Calculated properties

Ga incorporated on Ge or Si sites at the boundary between the Si0.75Ge0.25 layer and the underlying Si(110), areal density 1.19 × 10¹⁴ cm⁻² by DFT-r2SCAN (remark: the alloy is an ordered stand-in) → E_seg (from bulk Si) -0.13 eV, dopant energy at the interface relative to that in bulk Si0.75Ge0.25 0.01 eV, impurity energy in bulk Si0.75Ge0.25 relative to bulk silicon -0.14 eV
BeSiN2(010) [Pna2_1]/PbBr2(100) [Pnma] heterojunction by r2SCAN+rVV10 with HSE06 band edges → valence band offset ΔE_v (positive if lower in PbBr2) -0.20 eV
Ta3Au on α-Ga2O3(11-20) by r2SCAN with HSE06 band edges (remark: this method failed its lab check) → electron Schottky barrier 0.24 eV, hole Schottky barrier 4.39 eV
monolayer PtTe2 on a Ti(0001) electrode by r2SCAN+rVV10 → work of separation without relaxation 2.248 J/m², equilibrium interlayer distance d_eq 2.379 Å, WF of the contact 4.673 eV, E_vac(with sheet) − E_vac(without sheet) 0.003 eV
Ta2N(0001) [P-31m] grown on Sr2ZnN2(001) [I4/mmm] by r2SCAN+rVV10 (remark: this method failed a lab check: work of separation) → ideal work of separation 2.11 J/m²
CuGaTe2(110) [I-42d]/LaYO3(100) [Pnma] heterojunction by r2SCAN+rVV10 with HSE06 band edges → valence band offset ΔE_v (positive if lower in LaYO3) 2.70 eV, conduction band offset ΔE_c (positive if lower in LaYO3) -2.46 eV
P-6m2 WN(10-10) on I4/mmm PbF4(001) by r2SCAN+rVV10 → d_min (film–substrate) 1.82 Å, interface dipole -3.32 eV
Fm-3m KI(100) on I-42d MgGeP2(100) by r2SCAN+rVV10 → ideal work of separation 0.29 J/m², d_min (film–substrate) 2.87 Å, interface dipole -1.50 eV
a-Sn0.9Si0.1O2 on top of InGaAs2 by dielectric-dependent PBE0 (remark: a learned potential made the glass; this method failed its lab check) → calculated E_g (insulator) 3.471 eV
WP2(111) [Cmc2_1]/Te2SO7(110) [Pmn2_1] interface by r2SCAN+rVV10 with HSE06 band edges (remark: this method failed a lab check: a barrier's change between two metals on one substrate) → electron Schottky barrier 2.32 eV, hole Schottky barrier 2.51 eV
Ta(110)/TiO2-ended cubic perovskite-type BaTiO3(001) interface by r2SCAN+rVV10 (remark: this method failed a lab check: a work of adhesion's change between two substrates) → ideal work of separation 3.36 J/m², metal–substrate work of adhesion W_a (not exceeding 2σ_metal) 3.36 J/m², contact angle (CA) 80 deg
CaZrO3(010) [Pnma] grown on Au(100) [Fm-3m] by r2SCAN+rVV10 (remark: an idealized interface; this method failed its lab check) → high-frequency (clamped-ion) inverse interface capacitance -0.7 m²/F, excess equivalent oxide thickness Δt_eq at fixed ionic positions -0.2 Å